First-principles data

DFT (PBEsol) gives the (11-20) surface of MgLu2TiO6 (R-3) (10.9 Å film) an E$_{surf}$ of 1.14 J/m^2.
r2SCAN+rVV10 predicts that the (11$\bar{2}$0) surface of ordered AlP$_{0.6}$As$_{0.2}$Sb$_{0.2}$ (R3m) (d$_{slab}$ = 8.0 Å) (remark: doubtful: it includes the strain energy of another functional's geometry) has an E$_{surf}$ of 0.90 J/m^2.
SevenNet-l3i5 (machine-learned potential) predicts that the (110) surface of Ti$_{3}$Ni$_{5}$ (P4/mmm) (d$_{slab}$ = 6.5 Å) has an E$_{surf}$ of 1.44 J/m^2.
PET-MAD-S 1.6 (machine-learned potential) predicts that the (110) surface of Pt$_{4}$Pd$_{5}$Zn (Pmmm) (d$_{slab}$ = 6.7 Å) has an E$_{surf}$ of 1.61 J/m^2.
hybrid DFT (HSE06) predicts that the (001) surface of RbBeI$_{3}$ (C2/m) (d$_{slab}$ = 6.0 Å) has an E$_{surf}$ of 0.03 J/m^2.
MACE-MPA-0 (machine-learned potential) predicts that the (110) surface of Ta4Mn (I4/m) (5.1 Å film) has an E$_{surf}$ of 2.48 J/m^2.
vdW-DF2 predicts that the (001) surface of Mg$_{2}$PdSn$_{2}$ (I4$_{1}$/amd) (d$_{slab}$ = 14.7 Å) (remark: doubtful: it includes the strain energy of another functional's geometry) has an E$_{surf}$ of 0.27 J/m^2.
DFT (r2SCAN) gives the (110) surface of Zr$_{8}$N$_{3}$O$_{2}$ (C2/m) (d$_{slab}$ = 5.5 Å) an E$_{surf}$ of 1.87 J/m^2.
DFT (r2SCAN) gives the (10$\bar{1}$0) surface of MgS (P6$_{3}$mc) (d$_{slab}$ = 10.4 Å) an E$_{surf}$ of 1.00 J/m^2.
DFT (r2SCAN) gives the (001) surface of cementite-type Cr$_{3}$C (d$_{slab}$ = 8.9 Å) an E$_{surf}$ of 3.03 J/m^2.
vdW-DF3-opt1 predicts that the (110) surface of MgZrIrAl (F$\bar{4}$3m) (d$_{slab}$ = 9.0 Å) (remark: doubtful: it includes the strain energy of another functional's geometry) has an E$_{surf}$ of 1.68 J/m^2.
DFT-LDA gives the (100) surface of Mn2ZrGe2 (I4/mmm) (3.8 Å film) (remark: doubtful: it includes the strain energy of another functional's geometry) an E$_{surf}$ of 2.24 J/m^2.
DFT (PBEsol) gives the (100) surface of Pd8SbTe2 (C2/m) (21.4 Å film) an E$_{surf}$ of 0.69 J/m^2.
DFT (r2SCAN) gives the (001) surface of LaCoAl (P2$_{1}$/c) (d$_{slab}$ = 10.1 Å) an E$_{surf}$ of 1.30 J/m^2.
MEAM (force field) gives the (110) surface of MnFe$_{3}$Co (Imm2) (d$_{slab}$ = 7.9 Å) an E$_{surf}$ of 1.89 J/m^2.
DFT (r2SCAN) gives the (11$\bar{2}$0) surface of Sc$_{3}$C (R$\bar{3}$m) (d$_{slab}$ = 4.9 Å) an E$_{surf}$ of 1.60 J/m^2.